Experiment gives unstrained CsF (NaCl structure, Fm-3m) a density of 4.638 g/cm³ (298 K, X-ray density, X-ray diffraction). With PBEsol, we obtain for rock-salt CsF (+3% biaxial strain in the (001) plane) a D_calc of 4.566 g/cm³, a mean nearest-neighbour (NN) spacing of 2.933 Å, a distance from fluorine to the closest atom in its first coordination shell of 2.933 Å, a maximum distance from F to its first-shell neighbors of 3.069 Å and an out-of-plane strain normal to (001) of -1.549 %.